First-principles data

At the r²SCAN level, an Pt atom occupying an Ta site in amorphous Ta<sub>4</sub>N (mean across local environments, one per site) (remark: a learned potential made the glass) shows a q<sub>Bader</sub>(Pt) of -1.52 e, a volume assigned to platinum by Bader partitioning of the charge density of 22.0 Å³, a local magnetic moment of Pt of 0 μB and a NN distance around Pt of 2.43 angstrom.
According to rev-vdW-DF2, the band of the Hf-Cl stretch of Cl bonded to Hf (one mode per cell) at the reacting site after the step MoCl5 → MoCl4* + Cl* on adsorbate-free monoclinic HfO<sub>2</sub>(-111) (in-plane cell area of 1.3 nm²) (remark: such values missed their lab check in r2SCAN+rVV10; the product may have lower forms; less sure, as it couples to atoms that were held) has a ν̃_harm of 320 1/cm.
At the LAK on r2SCAN geometries level, an In atom (bonded to 6 O at 2.11 to 2.25 Å) (the lower in coupling of 2 such) in amorphous 10:1:1 indium-gallium-zinc oxide (undefected host, quenched structure no. 5) (remark: such values missed their lab check, which had only other elements; a learned potential made the glass) shows a ¹¹⁵In quadrupolar coupling constant C_Q of 130 MHz.
At the RPBE on r2SCAN geometries level, Li on Ru's site in amorphous Ru80P20 (mean over sites) (remark: not checked against measurements; a learned potential made the glass) shows a site-substitution energy against elemental bulk Li and Ru of -0.10 eV.
At the HSE level, the (V<sub>O</sub>–Al<sub>La</sub>) defect complex in A-type La<sub>2</sub>O<sub>3</sub> (charge -2, spin 1, on the O site with 4 La at a mean 2.39 Å, about C1 symmetry, nucleus: La with 7 O at 2.31 to 2.75 Å, 8.73 Å from the atom with the most spin) (remark: hardly checked against measurements for such a metal; the ground state is unsure; probably depends on the cell's size; the orbital term is left out, and may be large; the isotropic part lacks core polarization) shows a principal ¹³⁹La hyperfine coupling of smallest magnitude of 12.6 MHz, a ¹³⁹La A-tensor principal component (intermediate in magnitude) of 13.2 MHz and an eigenvalue of the ¹³⁹La hyperfine interaction tensor with the largest absolute value of 13.5 MHz.
At the HSE level, the Nb<sub>Ge</sub> defect in argutite (GeO<sub>2</sub>) (energetically preferred configuration in each charge state) (remark: the supercell may bias an open shell's anisotropy; not checked against measurements) shows a change in defect formation energy at -1.5% volumetric strain under hydrostatic deformation, charge state 0 of 186 meV, a change in defect formation energy at +1.5% volumetric strain under hydrostatic deformation, charge state 0 of -175 meV, a change in defect formation energy at -2% biaxial strain in the (001) plane for charge state 0 of 213 meV, a change in defect formation energy at +2% biaxial strain in the (001) plane for charge state 0 of -130 meV, a ΔE<sub>f</sub> (q = 0) at -1% strain under uniaxial stress along [100] of 24 meV and a ΔE<sub>f</sub> (q = 0) at +1% strain under uniaxial stress along [100] of -24 meV.
According to optB88-vdW//rev-vdW-DF2, SiH3 adsorbed on Mo(321) precovered with 1.8 acac per nm² (1.67 nm² cell, acac: acetylacetonate) (remark: the same calculation in rev-vdW-DF2 missed its lab check on clean surfaces; the layer has a lower arrangement that the search missed) has a reaction energy of formation from gaseous SiH<sub>4</sub> and gaseous H<sub>2</sub> of -2.40 eV.
At the ωB97X-D3(BJ) level, the homogeneous gas reaction OsO<sub>4</sub> + HF → OsO<sub>3</sub>(OH)F (addition route) shows a molar activation entropy from infinitely separated reactants along the singlet reaction path at 1 bar and 298 K of -130.2 J/(mol K) and a zero-point vibrational energy contribution to the enthalpy of activation from separated reactants along the singlet path of 1.2 kJ mol⁻¹.
According to rev-vdW-DF2, RuCl2(CO)3 adsorbed on Ru/Si-terminated CsCl-type RuSi(110) precovered with 6.2 CH3 per nm² (in-plane cell area 0.97 nm²) (remark: the surface itself rearranges; the layer rearranges into a higher form than its reference, and a lower one may exist; an adsorbed state may be short-lived) has a r<sub>max</sub>(C–O), adsorbate-internal bonds of 1.19 angstrom and a r<sub>max</sub>(Ru–Cl), adsorbate-internal bonds of 2.45 angstrom.
At the HSE06-D3(BJ)//r2SCAN+rVV10 level, the reaction Ga(CH3)3(g) → Ga(CH3)2* + CH3* (dissociative adsorption; Ga(CH3)2 goes to the N atom and CH3 to the B atom) at two bonded surface atoms (bare B and bare N) on clean GaN(10-10) surface (A = 1.32 nm² per surface cell) (remark: not checked against measurements) shows a reactant adsorption energy (negative if bound) of -1.55 eV and a reaction energy relative to the separated reactants of -1.34 eV.
According to B3LYP-D4/C-PCM, the second intermediate in the aqueous cleavage of the Sn-O bond of SnF3-OSi(OH)3 (a cluster model of a silicate of Sn) by HF with H3O⁺ (3 further explicit waters, etchant at 1 mol/L, its parts already together, a path on which the metal first binds the new group; at this point: with the bond whole and a new group other than water on the metal) has an internuclear distance of the scissile Sn–O bond to the leaving group of 2.167 angstrom.
At the PBE0-D3(BJ)//ωB97X-D3(BJ) level, gaseous AuBr3 (name: gold tribromide) shows an electron affinity (adiabatic) of 4.34 eV.
According to ωB97M-V/SMD//B3LYP-D4, the aqueous cleavage of the In-As bond of In(OH)2(H2O)-AsH2 (a cluster model of InAs) by water (no further explicit waters, etchant at 1 mol/L, hydrolysis) (remark: this method missed its lab check; the change with temperature is unreliable; the metal has fewer neighbors than in many solids, so may react far more easily than its film; the metal may hold too few waters; ωB97M-V's barriers on metals are below measured ones) has a ΔG‡ at 80 °C (maximum rise in G from the reactants or any prior minimum) of 122.8 kJ mol⁻¹, a log10 of the pseudo-first-order Eyring rate constant per bond in s⁻¹ at 80 °C in pure water of -5.3, a ΔG‡ at 160 °C (maximum rise in G from the reactants or any prior minimum) of 131.4 kJ mol⁻¹ and a log10 of the pseudo-first-order Eyring rate constant per bond in s⁻¹ at 160 °C in pure water of -2.9.
At the r²SCAN level, a Zn atom (bonded to 4 O; 2.58 Å from the defect) at interstitial H (charge -1; as a hydroxyl; nearest metals In at 2.6 Å, Zn at 2.6 Å, In at 2.6 Å, In at 2.9 Å and Zn at 2.9 Å) in amorphous ternary oxide containing indium and zinc in a mole ratio of 1 to 1 (remark: such values missed their lab check; a learned potential made the glass; metals trap two of the electrons, and in HSE06 such forms are almost never as stable as charge +1; includes a lasting rearrangement of the glass) shows a ⁶⁷Zn NQCC (C_Q) of -23.2 MHz and an electric-field-gradient (EFG) asymmetry η of 0.46.
At the r2SCAN+rVV10 on rev-vdW-DF2 geometries level, an ordered monolayer of the thiol C11H24OS (R-SH → RS* + H*, R = 11-hydroxyundecyl, H* on a surface anion) on unpassivated (110) face of rutile-structured SnO<sub>2</sub> (remark: this kind of calculation missed its lab check; sensitive to the slab's thickness) shows a surface coverage that minimizes the energy per molecule (out of 2.33, 3.11 and 4.66) of 2.33 molecules/nm².
According to r2SCAN molecular dynamics, a struck W lattice atom in WSe<sub>2</sub> (2H polytype, coordinated by 6 Se, 150-atom supercell, T = 0 K, r2SCAN+rVV10 lattice parameters, recoil direction about 3° from [0001] and 48° from the direction to a bonded neighbor, impact parameter 0.2 Å with the Se atom 4.9 Å ahead, single trajectory at a recoil energy of 17.2 eV) has a PKA kinetic energy at t = 97.23 fs of 1.59 eV, a PKA kinetic energy at t = 141.22 fs of 1.42 eV, a PKA kinetic energy at t = 211.38 fs of 0.02 eV, a PKA kinetic energy at t = 316.38 fs of 0.04 eV and a PKA kinetic energy at t = 473.88 fs of 0.20 eV.